Computed values

Q: What does PBEsol+D3 give for the (110) surface of 3C-SiC (F-43m) (15.5 Å film, hydrogen-capped) (remark: doubtful: it includes the strain energy of another functional's geometry)?
A: The γ (relative to bulk and molecular H2) is 0.038 J/m².

Task: estimate the PBEsol result for the (111) diamond cubic Si surface (Fd-3m) (H-terminated 15.7 Å slab).
Answer: γ (relative to bulk and molecular H2) 0.135 J/m²

Task: estimate the PET-OMAD-S (machine-learned potential) result for the (11-20) GeSi5 surface (P3m1) (H-terminated 5.8 Å slab).
Answer: γ (relative to bulk and molecular H2) 0.162 J/m²

Q: What does PBE+D3(BJ) give for the (111) surface of diamond-cubic Ge (Fd-3m) (13.1 Å film, hydrogen-capped) (remark: doubtful: it includes the strain energy of another functional's geometry)?
A: The γ (relative to bulk and molecular H2) is 0.436 J/m².

Task: estimate the SevenNet-l3i5 (machine-learned potential) result for the (11-20) surface of Si3Ge2Sn (P3m1) (4.0 Å film, hydrogen-capped).
Answer: γ (relative to bulk and molecular H2) 0.300 J/m²

Q: What does PET-MAD-S 1.6 (machine-learned potential) give for the (10-10) SnGe surface (P-3m1) (H-terminated 7.6 Å slab)?
A: The γ (relative to bulk and molecular H2) is 0.322 J/m².

Q: What does PBE give for the (10-10) surface of SnSi3 (P-3m1) (3.5 Å film, hydrogen-capped)?
A: The γ (relative to bulk and molecular H2) is 0.130 J/m².

Q: What does PBE give for the (10-10) surface of SiGe (P63mc) (13.6 Å film, hydrogen-capped) (remark: doubtful: it includes the strain energy of another functional's geometry)?
A: The γ (relative to bulk and molecular H2) is 0.209 J/m².

Task: estimate the PET-OMat-S (machine-learned potential) result for the (101) SnSi2 surface (I4_1/amd) (H-terminated 4.0 Å slab).
Answer: γ (relative to bulk and molecular H2) 0.140 J/m²

Task: estimate the PBE result for the (110) diamond cubic Sn surface (H-terminated 4.7 Å slab).
Answer: γ (relative to bulk and molecular H2) 0.450 J/m²

Task: estimate the PBE result for the (100) SiGe5 surface (I-4m2) (H-terminated 6.0 Å slab) (remark: doubtful: it includes the strain energy of another functional's geometry).
Answer: γ (relative to bulk and molecular H2) 0.324 J/m²

Task: estimate the r²SCAN result for the (100) surface of SnSi2Ge3 (I-4m2) (8.1 Å film, hydrogen-capped).
Answer: γ (relative to bulk and molecular H2) 0.259 J/m²